the aqueous half-reaction [VO2Cl(H2O)3] + e⁻ ⇌ [VOCl(OH)2(H2O)]⁻ + H2O was studied in PBE0-D3(BJ)/SMD//B3LYP-D4 with no outer waters and a literature proton hydration energy (remark: the same calculation in ωB97M-V/SMD missed its lab check; the method's mean absolute error on like measurements is 0.38 V), where its standard reduction potential vs SHE equals 0.79 V.
the aqueous half-reaction [VOCl2(OH)(H2O)2] + e⁻ ⇌ [VOCl2(OH)(H2O)]⁻ + H2O was studied in PBE0-D3(BJ)/SMD//B3LYP-D4 with no outer waters and a literature proton hydration energy (remark: the same calculation in ωB97M-V/SMD missed its lab check; the method's mean absolute error on like measurements is 0.38 V), where its standard reduction potential vs SHE equals 1.11 V.
Within PBE0-D3(BJ)/SMD//B3LYP-D4 with 12 explicit outer waters, the aqueous half-reaction [VOF2(OH)(H2O)2] + H⁺ + e⁻ ⇌ [VOF2(H2O)3] (remark: the method's mean absolute error on like measurements is 0.19 V; a species may have a lower form) is found to have a standard reduction potential vs SHE of 1.25 V.
the aqueous half-reaction [VOCl2(OH)(H2O)2] + H⁺ + e⁻ ⇌ [VOCl2(H2O)3] was studied in LC-ωPBE-D3(BJ)/SMD//B3LYP-D4 with no outer waters (remark: the same calculation in ωB97M-V/SMD missed its lab check; the method's mean absolute error on like measurements is 0.44 V), where its standard reduction potential vs SHE equals 1.53 V.
the aqueous half-reaction [Cu(C3H3NS)(H2O)5]²⁺ + e⁻ ⇌ [Cu(C3H3NS)(H2O)3]⁺ + 2 H2O (ligand, in any protonation state: thiazole) was studied in PBE0-D3(BJ)/SMD//B3LYP-D4 with no outer waters and a literature proton hydration energy (remark: the same calculation in ωB97M-V/SMD missed its lab check; the method's mean absolute error on like measurements is 0.38 V), where its standard reduction potential vs SHE equals 0.58 V.
Within ωB97M-V/SMD//B3LYP-D4 with 12 explicit outer waters, the aqueous half-reaction [RuOF3(OH)(H2O)] + 2 H⁺ + 2 e⁻ ⇌ [RuF3(OH)(H2O)2] (remark: the method's mean absolute error on like measurements is 0.19 V; a closed shell was kept, though an open one is lower) is found to have a standard reduction potential vs SHE of 1.91 V.
the aqueous half-reaction [Fe(OH)4]⁻ + e⁻ ⇌ [Fe(OH)4]²⁻ was studied in ωB97M-V/C-PCM//B3LYP-D4 with no outer waters and a literature proton hydration energy (remark: the same calculation in ωB97M-V/SMD missed its lab check), where its standard reduction potential vs SHE equals -1.23 V.
the aqueous half-reaction [RuO3(OH)(H2O)]⁻ + H2O + 2 H⁺ + 2 e⁻ ⇌ [Ru(OH)5(H2O)]⁻ was studied in ωB97M-V/C-PCM//B3LYP-D4 with no outer waters (remark: the same calculation in ωB97M-V/SMD missed its lab check), where its standard reduction potential vs SHE equals 1.10 V.
the aqueous half-reaction [VOF3(OH)(H2O)]⁻ + H⁺ + e⁻ ⇌ [VOF3(H2O)]⁻ + H2O was studied in ωB97M-V/SMD//B3LYP-D4 with 12 explicit outer waters (remark: the method's mean absolute error on like measurements is 0.19 V), where its standard reduction potential vs SHE equals 1.36 V.
Within PBE0-D3(BJ)/SMD//B3LYP-D4 with no outer waters and a literature proton hydration energy, the aqueous [SnCl3(H2O)3]⁺/[SnCl3]⁻ redox couple (2 e⁻, 3 H2O released on reduction) (remark: the same calculation in ωB97M-V/SMD missed its lab check; the method's mean absolute error on like measurements is 0.38 V) is found to have a standard reduction potential vs SHE of 0.65 V.
Within LC-ωPBE-D3(BJ)/SMD//B3LYP-D4 with no outer waters and a literature proton hydration energy, the aqueous half-reaction [RuF3(H2O)3] + e⁻ ⇌ [RuF3(H2O)3]⁻ (remark: the same calculation in ωB97M-V/SMD missed its lab check; the method's mean absolute error on like measurements is 0.44 V) is found to have a standard reduction potential vs SHE of -0.95 V.
Within ωB97M-V/SMD//B3LYP-D4 with no outer waters, the half-reaction [Ru(OH)2(H2O)4]⁺(aq) + H⁺(aq) + e⁻ → [Ru(OH)(H2O)5]⁺(aq) (remark: this method missed its lab check; the method's mean absolute error on like measurements is 0.49 V) is found to have a standard reduction potential vs SHE of 0.12 V.